Simulation summary

At the RPBE on rescaled PBEsol geometries level, the (7 7 -1) surface of Ir in Fm-3m (unreconstructed, vicinal to (110)) (remark: not checked against measurements) shows a γ_surf of 2.55 J/m².
At the optB88-vdW on rev-vdW-DF2 geometries level, an ordered monolayer of the carboxylic acid C13H23F3O2 (R-COOH → RCOO* + ½ H2, R = 12,12,12-trifluorododecyl) on bare Rh(111) (4.6 molecules per nm², 2 per cell) (remark: not checked against measurements; noisy by about 0.05 eV) shows a Φ_bare of 5.47 eV.
At the r2SCAN+rVV10//rev-vdW-DF2 level, C₆H₆ adsorbed on the Si/Ti termination of Ti₅Si₃(0001) (remark: the same calculation in rev-vdW-DF2 missed its lab check on binding energies; run without spin, with rev-vdW-DF2's change with spin added; the program warned about an electronic state) shows a harmonic ΔG_ads at 200 °C, 10 Pa of -0.84 eV, a harmonic ΔG_ads at 300 °C, 10 Pa of -0.59 eV and a harmonic ΔG_ads at 400 °C, 10 Pa of -0.33 eV.
At the PBEsol ΔSCF on HSE06 geometries level, an O atom (bonded to 3 Al at 1.73 to 1.87 Å; 4.8 Å from the defect's centre; 4.2 Å into the amorphous Al2O3 from the interface) at an O vacancy (charge 0; 3.1 Å into the amorphous Al2O3 from the interface) in a stack of a-HfO₂ on a-Al₂O₃ (remark: atoms' shifts narrowly missed their lab check; one small model of the interface) shows an oxygen 1s binding energy minus its average over the interior of the amorphous Al₂O₃ lacking the defect of 0.13 eV, an initial-state O 1s CLS vs. the mean line of the defect-free a-Al₂O₃ interior of -0.10 eV and a final-state term in ΔE_B(O 1s), taking the interior mean of the defect-free amorphous Al₂O₃ as zero of 0.23 eV.